With DFT (r2SCAN), we obtain for Ag$_{3}$AsS$_{4}$ in No. 31 an isochoric specific heat at 298 K of 0.351 J/(g K).
Calculations on MgMn$_{2}$O$_{4}$ in No. 74 with r2SCAN+U yield an isochoric specific heat at 298 K of 0.650 J/(g K).
With DFT (r2SCAN), we obtain for Be$_{2}$PN$_{3}$ in No. 36 an isochoric specific heat at 298 K of 0.798 J/(g K).
Calculations on RbGeBr$_{3}$ in No. 33 with r2SCAN+rVV10 yield an isochoric specific heat at 298 K of 0.307 J/(g K).